Computed values

When 3C-SiC (F-43m) with N on 6.25% of the C sites (3.0×10²¹ cm⁻³) (periodic array of neutral dopants, at the undoped r2SCAN lattice, no spin-orbit coupling) is calculated with r²SCAN (remark: the same calculation in HSE06 missed its lab check; the Fermi level is uncertain), the Fermi energy measured from the top of the valence band is 2.700 eV.
We ran r²SCAN on Si (Fd-3m) substitutionally doped with 1.5×10²¹ cm⁻³ As (3.12 at.%) (neutral dopants in a periodic supercell, undoped r2SCAN lattice parameters, without SOC) (remark: the same calculation in HSE06 missed its lab check) and found that its Fermi energy measured from the top of the valence band is 1.115 eV, its conduction-electron optical mass m_opt is 0.374 m0 and its bare free-carrier plasmon energy is 2.39 eV.
When SiGe (F-43m) with 6.25% of the Si atoms replaced by P (1.5×10²¹ cm⁻³) (ordered alloy, periodically repeated neutral dopants, lattice constants fixed at the undoped r2SCAN values, no SOC) is calculated with LAK on r2SCAN geometries (remark: the same calculation in HSE06 missed its lab check; the sampled k-points may miss some valleys), the Fermi energy measured from the top of the valence band is 1.442 eV, the conduction-electron optical mass m_opt is 0.421 m0 and the bare free-carrier plasmon energy is 2.19 eV.
When 3C-SiC (F-43m) with As on 3.12% of the Si sites (1.5×10²¹ cm⁻³) (periodic array of neutral dopants, at the undoped r2SCAN lattice, no spin-orbit coupling) is calculated with LAK on r2SCAN geometries (remark: the same calculation in HSE06 missed its lab check), the Fermi energy measured from the top of the valence band is 2.713 eV, the conduction-electron optical mass m_opt is 0.382 m0 and the bare free-carrier plasmon energy is 2.34 eV.
We ran TASK on r2SCAN geometries on Bi-substituted Si₃Ge (P-4m2, 6.25% of Ge atoms replaced, dopant density 7.5×10²⁰ cm⁻³) (ordered alloy, periodically repeated neutral dopants, lattice constants fixed at the undoped r2SCAN values, no SOC) (remark: the same calculation in HSE06 missed its lab check; the sampled k-points may miss some valleys) and found that its Fermi energy measured from the top of the valence band is 1.123 eV, its conduction-electron optical mass m_opt is 0.428 m0 and its bare free-carrier plasmon energy is 1.56 eV.
When 3C-SiC (F-43m) with P on 6.25% of the Si sites (3.0×10²¹ cm⁻³) (periodic array of neutral dopants, at the undoped r2SCAN lattice, no spin-orbit coupling) is calculated with r²SCAN (remark: the same calculation in HSE06 missed its lab check), the Fermi energy measured from the top of the valence band is 2.646 eV, the conduction-electron optical mass m_opt is 0.425 m0 and the bare free-carrier plasmon energy is 3.13 eV.
When ZnO (hexagonal, P63mc) with 6.25% Ga occupancy on the Zn site (2.6×10²¹ cm⁻³) (neutral dopants in a periodic supercell, undoped r2SCAN lattice parameters, without SOC) is calculated with HSE06 on r2SCAN geometries (remark: this method missed its lab check), the Fermi energy measured from the top of the valence band is 3.951 eV, the blue shift of the absorption edge is 1.676 eV, the conduction-electron optical mass m_opt is 0.529 m0 and the bare free-carrier plasmon energy is 2.63 eV.
We ran TASK on r2SCAN geometries on F-43m GaAs containing 8.1×10²⁰ cm⁻³ of Se_As defects (3.7% of As sites) (neutral dopants in a periodic supercell, undoped r2SCAN lattice parameters, without SOC) (remark: the same calculation in HSE06 missed its lab check; the Fermi level is uncertain; the sampled k-points may miss some valleys) and found that its Fermi energy measured from the top of the valence band is 2.230 eV and its blue shift of the absorption edge is 0.758 eV.
We ran LAK on r2SCAN geometries on SnO2 (P42/mnm) with Br on 3.12% of the O sites (1.7×10²¹ cm⁻³) (periodic array of neutral dopants, at the undoped r2SCAN lattice, site symmetry m, no spin-orbit coupling) (remark: the same calculation in HSE06 missed its lab check; another form is close in energy, and other methods may prefer it) and found that its Fermi energy measured from the top of the valence band is 3.702 eV, its blue shift of the absorption edge is 1.749 eV, its conduction-electron optical mass m_opt is 0.474 m0 and its bare free-carrier plasmon energy is 2.24 eV.
When β-Ga₂O₃ (C2/m) with 8.33% Sn occupancy of the Ga sublattice (N_Sn = 3.2×10²¹ cm⁻³) (charge-neutral periodic doping, site bonded to 6 oxygen atoms, cell fixed to the undoped r2SCAN lattice, dopant site symmetry m, no spin-orbit interaction) is calculated with TASK on r2SCAN geometries (remark: the same calculation in HSE06 missed its lab check; the Fermi level is uncertain), the Fermi energy measured from the top of the valence band is 5.544 eV and the blue shift of the absorption edge is 1.492 eV.
We ran TASK on r2SCAN geometries on β-Ga₂O₃ (C2/m) with 4.17% Ta occupancy of the Ga sublattice (N_Ta = 1.6×10²¹ cm⁻³) (uncharged dopants in a regular array, each next to 6 oxygen atoms, r2SCAN lattice as before doping, SOC ignored) (remark: the same calculation in HSE06 missed its lab check; the band is ill-defined, so it's taken as rigid; dopant states pin the Fermi level, so the carrier count is an estimate) and found that its Fermi energy measured from the top of the valence band is 5.273 eV and its blue shift of the absorption edge is 1.228 eV.
When β-Ga2O3 (C2/m) with Hf on 2.5% of the Ga sites (9.5×10²⁰ cm⁻³) (periodic array of neutral dopants, site beside 6 O, at the undoped r2SCAN lattice, no spin-orbit coupling) is calculated with LAK on r2SCAN geometries (remark: the same calculation in HSE06 missed its lab check), the Fermi energy measured from the top of the valence band is 4.319 eV, the blue shift of the absorption edge is 1.077 eV, the conduction-electron optical mass m_opt is 0.434 m0 and the bare free-carrier plasmon energy is 1.74 eV.
We ran r²SCAN on 4H-SiC (P63mc) with Sb on 2.08% of the Si sites (1.0×10²¹ cm⁻³) (periodic array of neutral dopants, site beside 4 C (hexagonal), at the undoped r2SCAN lattice, site symmetry 3m, no spin-orbit coupling) (remark: the same calculation in HSE06 missed its lab check; another form is close in energy, and other methods may prefer it) and found that its Fermi energy measured from the top of the valence band is 2.913 eV, its conduction-electron optical mass m_opt is 0.431 m0 and its bare free-carrier plasmon energy is 1.80 eV.
When GaN (P63mc) with Si on 6.25% of the Ga sites (2.7×10²¹ cm⁻³) (periodic array of neutral dopants, at the undoped r2SCAN lattice, no spin-orbit coupling) is calculated with r²SCAN (remark: the same calculation in HSE06 missed its lab check; the Fermi level is uncertain), the Fermi energy measured from the top of the valence band is 4.071 eV and the blue shift of the absorption edge is 2.069 eV.
When heavily P-doped 4H-SiC (P6_3mc) with 2.78% substitution on the Si sublattice (1.3×10²¹ cm⁻³) (periodic supercell, dopant charge state q = 0, k site next to 4 C, undoped r2SCAN cell parameters, site point group 3m, SOC not included) is calculated with r²SCAN (remark: the same calculation in HSE06 missed its lab check; another form is close in energy, and other methods may prefer it; the Fermi level is uncertain), the Fermi energy measured from the top of the valence band is 2.948 eV.
When SiC (polytype 4H, P63mc) with 7.6×10²⁰ cm⁻³ of As impurities at 1.56% occupancy of the C sublattice (periodic supercell, dopant charge state q = 0, h site next to 4 Si, undoped r2SCAN cell parameters, site point group 3m, SOC not included) is calculated with r²SCAN (remark: the same calculation in HSE06 missed its lab check; another form is close in energy, and other methods may prefer it; the Fermi level is uncertain), the Fermi energy measured from the top of the valence band is 2.800 eV.